Within DFT-r2SCAN, In3Al4P2As5 (space group Cm) is found to have an a of 17.87 Å, a lattice parameter b of 4.102 Å and a c lattice constant of 10.04 Å.
A Si dopant on a Ge site (site 3 of 3) in Ge4Pt3Sr2Zn (space group No. 21) (1 in 12) was studied in BEEF-vdW, where its mean density of states in a window of roughly ±0.4 eV centred on E_F equals 0.424 states/eV per atom.
Within DFT-HSE06, the (100) AlNOZn surface (space group No. 29) (8.2 Å film) is found to have a CBM depth below vacuum of 3.1 eV.
Within vdW-DF-cx, a neutral missing Ir atom in CoIrZr2 (space group No. 166) (32-atom cell) is found to have a mean density of states in a window of roughly ±0.4 eV centred on E_F of 0.818 states/eV per atom, a net spin magnetisation per cell of 0.000 μ_B and a maximum site-projected spin moment of 1.221 μ_B.
Within HISS, CoNi3Ag2Al6 (space group I4mm) is found to have a mean atomic volume of 13 Å³/atom.
Within DFT-r2SCAN, a Pt dopant on a Ni site (site 1 of 3) in Ni7Sn (space group No. 187) (1 in 21) is found to have an a of 5.111 Å, a c lattice constant of 4.179 Å, a mean distance between the dopant and its 12 nearest neighbours of 2.594 Å and a change in cell volume per atom of 1.699 %.
Within DFT-HSE06, a (11-20) film of AlCoRh2 (about 8 Å thick, with Pt for the outermost Al) (remark: doubtful) is found to have a work function Φ of 4.5 eV.
Within DFT-PBEsol, a Bi dopant on a Sn site (next to 4 Ge) in Ge2SiSn (space group No. 156) (12.5% Bi) is found to have a mean density of states in a window of roughly ±0.4 eV centred on E_F of 0.180 states/eV per atom.
Ag2Au3Zn2 (space group No. 12) was studied in DFT-PBEsol, where its E_f equals -0.1 eV per atom.
A Ge dopant on a S site in chalcopyrite CuGaS2 (1 in 16) was studied in r2SCAN+rVV10 (remark: doubtful: it includes the strain energy of another functional's geometry), where its energy of substitution equals 2.9 eV.
Within DFT-PBEsol, L12-ordered Au3Cu is found to have a mean density of states in a window of roughly ±0.4 eV centred on E_F of 0.297 states/eV per atom.
Within DFT-r2SCAN, F3Pd (space group No. 150) is found to have a mean density of states in a window of roughly ±0.4 eV centred on E_F of 0.346 states/eV per atom.
Within DFT (LDA), an I dopant on a Se site in 2Ha-Se2Ta (1 in 16) (remark: doubtful: the cells may differ in a second way, such as a distortion that only some of them made, so their differences needn't come from the stated change) is found to have a mean density of states in a window of roughly ±0.4 eV centred on E_F of 0.550 states/eV per atom.
Within BEEF-vdW, the (11-20) CuNiSr2 surface (space group No. 160) (4.2 Å film) is found to have a work function Φ of 3.0 eV.
Within DFT-r2SCAN, the (110) Al4CuRh5 surface (space group No. 123) (4.2 Å film) is found to have a work function Φ of 4.8 eV.
Within DFT-HSE06, the (100) Au6HfMg5 surface (space group No. 12) (13.9 Å film) is found to have a mean density of states in a window of roughly ±0.2 eV centred on E_F of 0.310 states/eV per atom.